DFT results

Q: What does r²SCAN give for InAu2Ba3 in P4/mmm?
A: The states at the Fermi level per eV per atom of its element (Ba 5d) is 0.77, the states at the Fermi level per eV per atom of its element (Au 5d) is 0.046, the states at the Fermi level per eV per atom of its element (In 5s) is 0.054 and the states at the Fermi level per eV per atom of its element (In 5p) is 1.09.

Q: What does r²SCAN give for PtPdMnSc in Pmmm?
A: The states at the Fermi level per eV per atom of its element (Sc 3d) is 0.43, the states at the Fermi level per eV per atom of its element (Mn 3d) is 0.33, the states at the Fermi level per eV per atom of its element (Pd 4d) is 0.26 and the states at the Fermi level per eV per atom of its element (Pt 5d) is 0.24.